- Si(111) with every top Si atom bearing a single F, etch step (*Si)2SiF2 + HF(g) → (*Si)SiF3 + *SiH (HF breaking the Si-Si back bond; once the site has reacted with 1 F2), periodic surface cell, 1.15 nm² in area: transition-state theory on HSE06-D3(BJ)//r²SCAN+rVV10 (remark: r2SCAN+rVV10 missed its lab check on barriers; an adsorbed atom starts beneath the surface) log10 of the gas-surface reaction rate per open site in s⁻¹ at 1 Torr and 25 °C, gas phase as the initial state -17.4, log10 of the gas-surface reaction rate per open site in s⁻¹ at 1 Torr and 250 °C, gas phase as the initial state -8.8, log10 of the gas-surface reaction rate per open site in s⁻¹ at 1 Torr and 600 °C, gas phase as the initial state -4.2